Calculated properties

formula; case; method; remark; result
wurtzite GaN with Zn on 12.5% of the cation sites and W on 4.17% of the cation sites; stress-free, one quasi-random Ga40Zn6W2N48 cell, single domain; r2SCAN+rVV10; not checked against measurements; "stiffness coefficient C11 330 GPa; stiffness coefficient C12 133 GPa; stiffness coefficient C13 99 GPa; stiffness coefficient C33 348 GPa; stiffness coefficient C44 85 GPa"
wurtzite GaN alloyed with Sc at 16.7% of cation sites, with Sc filling contiguous (0001) planes in turn; stress-free, Ga40Sc8N48 cell, single domain; r2SCAN+rVV10; not checked against measurements; "stiffness coefficient C11 323 GPa; stiffness coefficient C12 130 GPa; stiffness coefficient C13 110 GPa; stiffness coefficient C33 338 GPa; stiffness coefficient C44 73 GPa"
wurtzite-type AlN with yttrium substituted on 8.33% of the cation sites; (0001) film at +3% biaxial strain, one quasi-random Al44Y4N48 cell, single domain; r2SCAN; not checked against measurements; "stiffness coefficient C11 312 GPa; stiffness coefficient C12 102 GPa; stiffness coefficient C13 106 GPa; stiffness coefficient C33 260 GPa; stiffness coefficient C44 122 GPa"
Ca-doped polar orthorhombic ZrO2 (Pca2₁) with Ca on 6.25% of cation sites and charge-compensating vacancies on 3.12% of O sites; stress-free, one quasi-random Zr30Ca2O62 cell, single domain, axis 1 the long one and 3 along the polarization as counted from fluorite; r2SCAN; "not checked against measurements; the polar phase is strongly distorted"; "stiffness coefficient C11 308 GPa; stiffness coefficient C22 402 GPa; stiffness coefficient C33 398 GPa; stiffness coefficient C23 133 GPa; stiffness coefficient C13 103 GPa; stiffness coefficient C12 127 GPa"
charge-compensated Al/Ga co-doped polar orthorhombic ZrO2 (Pca2_1) with Al on 3.12% and Ga on 3.12% of cation sites and vacancies on 1.56% of O sites; stress-free, one quasi-random Zr30AlGaO63 cell, single domain, axis 1 the long one and 3 along the polarization as counted from fluorite; r2SCAN+rVV10; not checked against measurements; "stiffness coefficient C11 317 GPa; stiffness coefficient C22 376 GPa; stiffness coefficient C33 386 GPa; stiffness coefficient C23 128 GPa; stiffness coefficient C13 98 GPa; stiffness coefficient C12 125 GPa"
wurtzite Al0.75Sc0.25N with La on 2.08% of the cation sites; stress-free, one quasi-random Al35Sc12LaN48 cell, single domain; PBEsol; not checked against measurements; "stiffness coefficient C11 298 GPa; stiffness coefficient C12 142 GPa; stiffness coefficient C13 125 GPa; stiffness coefficient C33 226 GPa; stiffness coefficient C44 91 GPa"
Sr-doped polar orthorhombic Hf0.5Zr0.5O2 (Pca2₁) with Sr on 3.12% of cation sites and charge-compensating vacancies on 1.56% of O sites; (111) film at -2% biaxial strain, one quasi-random Zr16Hf15SrO63 cell, single domain, axis 1 the long one and 3 along the polarization as counted from fluorite; r2SCAN+rVV10; not checked against measurements; "stiffness coefficient C11 416 GPa; stiffness coefficient C22 386 GPa; stiffness coefficient C33 370 GPa; stiffness coefficient C23 127 GPa; stiffness coefficient C13 132 GPa; stiffness coefficient C12 169 GPa"
wurtzite-type AlN with ytterbium substituted on 33.3% of the cation sites; stress-free, one quasi-random Al32Yb16N48 cell, single domain; r2SCAN; not checked against measurements; "stiffness coefficient C11 276 GPa; stiffness coefficient C12 135 GPa; stiffness coefficient C13 125 GPa; stiffness coefficient C33 228 GPa; stiffness coefficient C44 86 GPa"
Ti-doped polar orthorhombic Hf0.5Zr0.5O2 (Pca2₁) with Ti on 6.25% of cation sites; (111) film at -1% biaxial strain, one quasi-random Hf15Zr15Ti2O64 cell, single domain, axis 1 the long one and 3 along the polarization as counted from fluorite; LDA; not checked against measurements; "stiffness coefficient C11 430 GPa; stiffness coefficient C22 409 GPa; stiffness coefficient C33 384 GPa; stiffness coefficient C23 138 GPa; stiffness coefficient C13 136 GPa; stiffness coefficient C12 179 GPa"
wurtzite-type Al0.75Sc0.25N with boron substituted on 2.08% of the cation sites; stress-free, one quasi-random Al35Sc12BN48 cell, single domain; PBEsol; not checked against measurements; "stiffness coefficient C11 314 GPa; stiffness coefficient C12 149 GPa; stiffness coefficient C13 130 GPa; stiffness coefficient C33 224 GPa; stiffness coefficient C44 101 GPa"
polar orthorhombic (Pca21) Hf0.5Zr0.5O2 with Sc on 6.25% of the cation sites, compensating vacancies on 1.56% of the O sites and uncompensated vacancies on 3.12% of the O sites; stress-free, one quasi-random Hf15Zr15Sc2O61 cell, single domain, axis 1 the long one and 3 along the polarization as counted from fluorite; r2SCAN; not checked against measurements; "stiffness coefficient C11 346 GPa; stiffness coefficient C22 376 GPa; stiffness coefficient C33 371 GPa; stiffness coefficient C23 125 GPa; stiffness coefficient C13 106 GPa; stiffness coefficient C12 137 GPa"
polar orthorhombic (Pca21) ZrO2 with Sc on 6.25% of the cation sites and Ta on 6.25% of the cation sites; stress-free, one quasi-random Zr28Sc2Ta2O64 cell, single domain, axis 1 the long one and 3 along the polarization as counted from fluorite; r2SCAN; not checked against measurements; "stiffness coefficient C11 343 GPa; stiffness coefficient C22 385 GPa; stiffness coefficient C33 378 GPa; stiffness coefficient C23 124 GPa; stiffness coefficient C13 97 GPa; stiffness coefficient C12 131 GPa"